{"compound": "C13H11CdNO7", "space_group": "P-1, #2", "method": "r²SCAN+rVV10", "volume [Å³/atom]": 9.3}
{"compound": "NiCu5In2", "space_group": "P4/mmm, #123", "method": "r2SCAN meta-GGA", "plasma frequency [eV]": 7.66, "rms Fermi velocity [×10⁵ m/s]": 9.27, "resistivity times mean free path [×10⁻¹⁶ Ω m²]": 8.04, "lowest plasma frequency [eV]": 7.30, "highest plasma frequency [eV]": 7.83, "resistivity times mean free path along best axis [×10⁻¹⁶ Ω m²]": 7.73}
{"compound": "CsZn2NpCl8", "space_group": "R-3, #148", "method": "r²SCAN+rVV10", "magnetisation [T]": 0.14}
{"compound": "Ca3Pt4Si2", "space_group": "C2/m", "method": "r2SCAN meta-GGA", "nearest neighbours (Pt–Si) [Å]": 2.33, "nearest neighbours (Ca–Pt) [Å]": 2.93}
{"compound": "C6H16O4SSn", "space_group": "P-1, #2", "method": "r²SCAN+rVV10", "electron density of states mass [m_e]": 0.89, "effective density of conduction states at 300 K [per cm³]": 2.1e+19, "distance to the next conduction band [eV]": 0.73, "hole mass [m_e]": 5.4, "hole density of states mass [m_e]": 4.4, "effective density of valence states at 300 K [per cm³]": 2.3e+20}
{"compound": "K2Zn(SeO3)2", "space_group": "R-3m", "method": "r2SCAN meta-GGA", "field gradient Vzz (K) [×10²¹ V/m²]": -1.29, "field gradient's asymmetry (K)": 0.00, "quadrupole coupling size (K) [MHz]": 1.88, "highest NQR line (K) [MHz]": 0.941, "field gradient Vzz (Zn) [×10²¹ V/m²]": -0.55, "field gradient's asymmetry (Zn)": 0.00}
{"compound": "Co3Mn3Ti2O16", "space_group": "Cm, #8", "method": "r²SCAN+U", "gap slope with pressure [meV/GPa]": -11.4, "calculated gap slope with log volume [eV]": 1.72, "calculated least direct gap slope with log volume [eV]": 1.66, "log moment slope with log volume": 0.68, "hydrostatic bulk modulus [GPa]": 151}
{"compound": "Tl2Ag(CO3)2", "space_group": "C2/m, #12", "method": "r2SCAN meta-GGA", "calculated least direct gap [eV]": 0.47, "calculated band gap with spin-orbit coupling [eV]": 0.43}